According to r²SCAN+rVV10 with HSE06 band edges, P6/mmm TaB2(10-11) on Fm-3m CaF2(110) (remark: this method failed a lab check: a barrier's change between two metals on one substrate) has an electron barrier of 3.03 eV and a hole barrier of 6.46 eV.

At the r²SCAN+rVV10 with HSE06 band edges level, the tetragonal ZrSiSe(001)/cubic KMgH3(100) contact (remark: this method failed a lab check: a barrier's change between two metals on one substrate) shows an electron barrier of 3.02 eV and a hole barrier of 0.60 eV.

At the r²SCAN with HSE06 band edges level, GdSi deposited on AlN(10-10) (remark: this method failed its lab check; 4f levels left out) shows an electron barrier of 2.49 eV and a hole barrier of 3.12 eV.

At the r²SCAN+rVV10 with HSE06 band edges level, the orthorhombic Fe3Al2Si4(001)/rhombohedral MgCN2(01-12) contact (remark: this method failed a lab check: a barrier's change between two metals on one substrate) shows an electron barrier of 1.32 eV and a hole barrier of 3.70 eV.

At the r²SCAN+rVV10 with HSE06 band edges level, the cubic FeCo(110)/cubic Cu3TaSe4(110) contact (remark: this method failed a lab check: a barrier's change between two metals on one substrate) shows an electron barrier of 1.20 eV and a hole barrier of 1.20 eV.

According to r²SCAN+rVV10 with HSE06 band edges, the orthorhombic CrB(010)/rhombohedral KErS2(10-14) contact (remark: this method failed a lab check: a barrier's change between two metals on one substrate; 4f levels left out) has an electron barrier of 0.96 eV and a hole barrier of 2.24 eV.

At the r²SCAN with HSE06 band edges level, NiP3 deposited on Si(100) (remark: this method failed its lab check) shows an electron barrier of 0.30 eV and a hole barrier of 0.81 eV.

According to r²SCAN+rVV10 with HSE06 band edges, the tetragonal Ni3P(110)/monoclinic As2Se3(010) contact (remark: this method failed a lab check: a barrier's change between two metals on one substrate) has an electron barrier of 1.13 eV and a hole barrier of 0.84 eV.

According to r²SCAN+rVV10 with HSE06 band edges, the cubic Ag(100)/tetragonal MgGeP2(001) contact (remark: this method failed a lab check: a barrier's change between two metals on one substrate) has an electron barrier of 1.34 eV and a hole barrier of 0.74 eV.

At the r²SCAN with HSE06 band edges level, YB12 deposited on BAs(001) (remark: this method failed its lab check) shows an electron barrier of 1.40 eV and a hole barrier of 0.36 eV.

At the r²SCAN+rVV10 with HSE06 band edges level, the monazite-type LaPO4(001)/Ni(001) interface shows an electron barrier of 3.25 eV.

At the HSE06 level, interfacial carbon impurity on germanium lattice sites, NiGe(001) on Ge(001) (impurity sheet density 1.03×10¹⁴ cm⁻²) (remark: another sort of site lies lower; the Fermi level reaches a band edge; an idealized interface; the same calculation in r2SCAN failed its lab check) shows an electron barrier of 0.62 eV and a hole barrier of 0.12 eV.

According to r²SCAN with HSE06 band edges, Mo2N deposited on β-Ga2O3(010) (remark: this method failed its lab check) has an electron barrier of 0.59 eV and a hole barrier of 3.59 eV.

According to r²SCAN+rVV10 with HSE06 band edges, the HfO2(001) (baddeleyite type)/CuAu(101) interface has an electron barrier of 1.92 eV.

At the r²SCAN with HSE06 band edges level, ZrCr2 deposited on N-terminated diamond(100) (remark: this method failed its lab check) shows an electron barrier of 2.90 eV and a hole barrier of 2.40 eV.

According to r²SCAN+rVV10 with HSE06 band edges, the hexagonal ZrTe(10-10)/cubic ScF3(110) contact (remark: this method failed a lab check: a barrier's change between two metals on one substrate) has an electron barrier of 1.31 eV and a hole barrier of 7.48 eV.